Computed values

Crystal	Space group	Method	Result
KTbCu$_{2}$F$_{8}$	I422, no. 97	r2SCAN shifted to the HSE06 gap	refractive index at long wavelengths 1.48; electronic permittivity 2.19; refractive index at 589 nm 1.49; birefringence at long wavelengths 0.019; birefringence at 589 nm 0.021; Abbe number 83
NiRh2Pd2	P-3m1	r2SCAN	formation energy 0.1 eV/atom
CaLaNi$_{2}$Pt$_{6}$B$_{2}$	Cmmm, no. 65	r2SCAN	electrons per atom (filled shells, Pt 5d) 8.9; band centre from the Fermi level (filled shells, Pt 5d) -4.01 eV; electrons per atom (filled shells, B 2p) 2.5; band centre from the Fermi level (filled shells, B 2p) -5.21 eV
Ca$_{6}$Pd$_{5}$Au	Immm, no. 71	r2SCAN	resistivity times mean free path along worst axis 22.2 ×10⁻¹⁶ Ω m²
Ti5PtSb2	I4/mcm	r2SCAN	formation energy -0.7 eV/atom
LaIrSe$_{3}$	Pnma, no. 62	r2SCAN shifted to the HSE06 gap	refractive index at 589 nm (along a) 3.83; refractive index at 589 nm (along b) 4.64; refractive index at 589 nm (along c) 3.81
V$_{3}$FeCo$_{4}$	Amm2, no. 38	r2SCAN	site moments (Fe) -1.73 μB
Nb2RhTe4	C2/m	r2SCAN	resistivity times mean free path along worst axis 34.4 ×10⁻¹⁶ Ω m²